Simulation summary

According to r2SCAN meta-GGA, PdAuAgIn (space group Pmmm) (on the lattice of PdAuCuIn) has a DOS near E_F (about ±0.2 eV) of 0.354 states/eV per atom, an average band velocity magnitude at E_F of 8.262 10⁵ m/s, a Drude ħω_p (rms average over x, y and z) of 7.336 eV and a ρ_0λ averaged over transport directions of 9.368 10⁻¹⁶ Ω m².